DFT results

Formula & Symmetry & Case & Theory & Remark & log₁₀ solubility of N (N/host atomic ratio) at 100 °C & log₁₀ solubility of N (N/host atomic ratio) at 400 °C & log₁₀ solubility of N (N/host atomic ratio) at 800 °C \\
\hline
W2C & P-31m & interstitial N atom (N_i), kick-out configuration with N on the C site, in equilibrium with 1 bar NH3 and 1 bar H2, provided no compound precipitates & r²SCAN & not checked against measurements; the lowest interstitial has a host atom off its site, which may take a high barrier to reach; in the undisturbed crystal it would dissolve less, bind to vacancies more strongly and perhaps move faster & -20.7 & -10.9 & -6.1 \\
TaSi2 & P6222 & interstitial N, under 1 bar each of NH3 and H2, if no compound forms & r²SCAN+rVV10 on rescaled r²SCAN geometries & not checked against measurements & -30.9 & -16.7 & -9.9 \\